- amorphous oxide with a metal composition of In:Ga:Zn = 2:2:1, O atom (bonded to 1 In and 2 Zn at 1.90 to 2.09 Å), defect-free, quenched sample 7: LAK on r²SCAN geometries (remark: such values missed their lab check; a learned potential made the glass) ¹⁷O NMR quadrupolar coupling parameter C_Q 4.86 MHz
- gaseous Sn(allyl), name: (allyl)tin: PBE0-D3(BJ)//ωB97X-D3(BJ) (remark: not checked against measurements) vertical ionization potential 6.44 eV, IP_ad 6.39 eV, vertical electron affinity (VEA) 0.33 eV, AEA (anion rearranges) 0.72 eV, vertical detachment energy of the rearranged negative ion 1.18 eV
- amorphous oxide with a metal composition of In:Ga:Zn = 1:1:2, 11 O atoms (those within 4 Å of the defect) at an O vacancy (charge 0; the missing O was bonded to 1 In and 2 Ga; nearest metals Ga at 1.5 Å, Ga at 1.6 Å, In at 2.3 Å, Zn at 3.1 Å and Ga at 3.4 Å): r2SCAN meta-GGA (remark: not checked against measurements; a learned potential made the glass) mean initial-state ΔE_B(O 1s) relative to the same atoms with no defect 0.05 eV
- OH/H-terminated Si(100)-(2×1) (one of each per dimer, all OH on the same side of the dimer row), F atom (bonded to B; one of 3 alike) of intact adsorbed BF3, coverage 0.85 per nm²: r²SCAN on r²SCAN+rVV10 geometries net Bader charge of the fluorine atom in the ground state -0.86 e, F Bader charge (core-hole state, incl. hole charge) -0.03 e, adsorbate Bader electron gain in the core-hole state (overstates charge transfer) 0.10, difference between the highest and lowest initial-state F 1s shifts of like atoms 0.32 eV
- initially bare Ru(0001), after adsorbing 15.9 S per nm², reaction H2S(g) → S(surface) + H2(g), 0.76 nm² cell: RPBE//r²SCAN+rVV10 (remark: r2SCAN+rVV10 missed its lab check; a rebuilt layer, which a real surface needn't reach) mean energy change of the reaction on going from zero to this coverage -0.63 eV
- a-ZrO2, reaction Zr-O + NH3 → Zr-NH2 + H-O of one molecule with one Zr-O bond, at one 2.02 Å bond picked as typical, with the attacked Zr bonded to 7 O, and the leaving O to 3 Zr at angles of 107° and 145° to the bond: r²SCAN+rVV10 (remark: barely checked against measurements; a learned potential made the glass; other bonds change too; probably about 0.2 eV too low, to judge by coupled cluster on molecules; the search is unsure in glasses with a metal; includes the molecule's move from another atom, where it may react more easily; the attacked bond doesn't fully break) activation energy relative to the molecule's lowest-energy state next to the bond 1.01 eV
- wurtzite AlN with 16.7% Ca and 16.7% Zr on the cation sublattice, stress-free, one quasi-random Al32Ca8Zr8N48 cell: r²SCAN+rVV10 ε_11^S (static, ⊥ c) 10.23, clamped static relative permittivity along the c axis 13.37
- coherently strained W on Zr(0001), 2 monolayers: r²SCAN+rVV10 (remark: the slab's magnetism may be an artefact) work function 4.26 eV, d_min(first layer–Zr_sub) 3.02 Å, magnitude of the Hirshfeld spin population N↑ − N↓ per atom in the top layer 0.00 μ_B, top-layer ε_d relative to E_F 0.19 eV